Formula  Space group  System  Method  Remark  Result
AuW4GeC2  P-6m2  -  r2SCAN  -  lowest Γ-point phonon frequency excluding acoustic modes (imaginary reported as negative) 57.56 1/cm
CuAl5Se6S2  R3m  -  PET-MAD-S 1.6 (machine-learned potential)  -  lowest Γ-point phonon frequency excluding acoustic modes (imaginary reported as negative) 88.62 1/cm
Al2In4PSb5  P3m1  -  PET-OMAD-S (machine-learned potential)  -  lowest Γ-point phonon frequency excluding acoustic modes (imaginary reported as negative) 23.27 1/cm
Y2MgSiN4  I-42m  -  SevenNet-0 (machine-learned potential)  -  lowest Γ-point phonon frequency excluding acoustic modes (imaginary reported as negative) 160.4 1/cm
Ga4MnNi3La2  P-4m2  -  PET-OMat-S (machine-learned potential)  -  lowest Γ-point phonon frequency excluding acoustic modes (imaginary reported as negative) 49.86 1/cm
AgMg2F5  Cmcm  -  PBE0-1/3  -  lowest Γ-point phonon frequency excluding acoustic modes (imaginary reported as negative) 60.69 1/cm
RaBi2O6  P-31m  -  PET-MAD-S 1.6 (machine-learned potential)  -  lowest Γ-point phonon frequency excluding acoustic modes (imaginary reported as negative) 83.75 1/cm
WSnCu6Se8  F-43m  -  PET-OMAD-S (machine-learned potential)  -  lowest Γ-point phonon frequency excluding acoustic modes (imaginary reported as negative) 42.21 1/cm
GaMgB4  Immm  -  MACE-MPA-0 (machine-learned potential)  -  lowest Γ-point phonon frequency excluding acoustic modes (imaginary reported as negative) 11.79 1/cm
Ni5CuIn2  R-3m  -  PET-OMat-S (machine-learned potential)  -  lowest Γ-point phonon frequency excluding acoustic modes (imaginary reported as negative) 64.53 1/cm
CrPbZnMgO6  R3  -  PET-OMat-S (machine-learned potential)  doubtful: this method may have relaxed the cell to another structure than the given one  lowest Γ-point phonon frequency excluding acoustic modes (imaginary reported as negative) -155.9 1/cm
C8H12N4  P-1  pressurized to 0.5 GPa  PET-OMAD-S+D3(BJ) (machine-learned potential)  -  lowest Γ-point phonon frequency excluding acoustic modes (imaginary reported as negative) 69.66 1/cm
WCs2O3  P-62c  -  PBEsol  -  lowest Γ-point phonon frequency excluding acoustic modes (imaginary reported as negative) 34.35 1/cm; relative permittivity ε_r (electronic contribution, averaged over directions) 3.184; long-wavelength index of refraction (isotropic average) 1.784; signed birefringence (n_ε − n_ω) 0.180
C10H4Br2N4S4  P21/c  pressurized to 1 GPa  r²SCAN+D3(BJ)  -  lowest Γ-point phonon frequency excluding acoustic modes (imaginary reported as negative) 35.56 1/cm
AlY3O6  R3  pressurized to 6 GPa  PBEsol  -  lowest Γ-point phonon frequency excluding acoustic modes (imaginary reported as negative) 164.2 1/cm; relative permittivity ε_r (electronic contribution, averaged over directions) 4.246; long-wavelength index of refraction (isotropic average) 2.061; signed birefringence (n_ε − n_ω) -0.063
SnNiAg2  P4/nmm  -  r2SCAN  -  lowest Γ-point phonon frequency excluding acoustic modes (imaginary reported as negative) 69.99 1/cm
InNiCo2  P4/mmm  -  HSEsol  -  lowest Γ-point phonon frequency excluding acoustic modes (imaginary reported as negative) 113.8 1/cm
Al4AsP3S8Se8  C2  -  PET-OMat-S (machine-learned potential)  -  lowest Γ-point phonon frequency excluding acoustic modes (imaginary reported as negative) 44.06 1/cm
CsAuC2  P42/mmc  -  HSE06  -  lowest Γ-point phonon frequency excluding acoustic modes (imaginary reported as negative) 18.84 1/cm
PtMnSe4  C2/m  -  BEEF-vdW  doubtful: it relaxed to a cell whose proportions differ from the given one's by over 8%  lowest Γ-point phonon frequency excluding acoustic modes (imaginary reported as negative) 67.91 1/cm
Nb2MnIn  P4/mmm  -  MACE-MPA-0 (machine-learned potential)  -  lowest Γ-point phonon frequency excluding acoustic modes (imaginary reported as negative) 76.98 1/cm
V3C2  Cmcm  -  r2SCAN  -  lowest Γ-point phonon frequency excluding acoustic modes (imaginary reported as negative) 188.9 1/cm
SnSc2PtO6  R3  -  PBEsol  -  lowest Γ-point phonon frequency excluding acoustic modes (imaginary reported as negative) -187.7 1/cm
PdNi2In  I-4m2  -  SevenNet-l3i5 (machine-learned potential)  -  lowest Γ-point phonon frequency excluding acoustic modes (imaginary reported as negative) 126.6 1/cm